DFT results

quartz (silicon dioxide) [P3_221], lithium at an interstitial site (Li_i), total magnetization (μB): 1 for q = 0, 0 for q = -1
functional: DFT (r2SCAN)
remark: one charge is never the lowest (negative U); one vibration describes it poorly; such values missed their lab check
Huang–Rhys factor on the q = 0 potential energy surface, starting from the q = -1 structure: 33
accepting-mode phonon energy ħΩ for charge state 0, along the 0/-1 configuration coordinate: 59 meV
accepting-mode phonon energy ħΩ for charge state -1, along the 0/-1 configuration coordinate: 39 meV
free-to-bound emission linewidth at 0 K (hole capture in charge state -1): 0.57 eV